| compound | symmetry | system | functional | result |
|---|---|---|---|---|
| SeTeTlY | P-6m2, #187 | (11-20) facet, 6.3 Å thick layer | HSE | calculated VBM–CBM gap 2.01 eV |
| Al3As5Ga3N | Pm, #6 | neutral point defect N_Ga (site 1 of 3), 24 atoms/cell | r²SCAN | average outward breathing displacement of the defect's nearest neighbours -0.243 Å; maximum atomic displacement in the host lattice 0.299 Å |
| Nb2Mn3Pt | R-3m | Ag substituting for Pt, 1 in 4 | SevenNet-0 (machine-learned potential) | energy of substitution 2.62 eV |
| HOSeY | P2_1/m, #11 | (110) facet, 12.5 Å thick layer | HISS | E_vac − E_CBM 1.51 eV |
| CNb6P2 | C2/m, #12 | point defect Ti_Nb (14-fold site), on 1 of 18 sublattice sites | GGA-PBEsol | near-Fermi-level density of states (DOS, window half-width ≈ 0.4 eV) 0.455 states/eV per atom |
| Bi6Sb4SeS | C2/m | - | GGA-PBEsol | near-Fermi-level density of states (DOS, window half-width ≈ 0.4 eV) 0.463 states/eV per atom; polycrystalline shear modulus in the Voigt-Reuss-Hill approximation 14.92 GPa; Hill-averaged Young's modulus 41.34 GPa; highest Gamma-point phonon wavenumber of the calculated cell 147.3 cm⁻¹; ν_VRH 0.386; polycrystalline longitudinal elastic wave velocity v_l 3.035 km s⁻¹ |
| AgI3Pb | Cmc2_1, #36 | - | LDA | calculated lowest direct bandgap 2.177 eV |
| CaRhIrSn2 | P4/nmm | (100) surface, 8.8 Å film | vdW-DF3-opt1 | work function Φ 4.23 eV |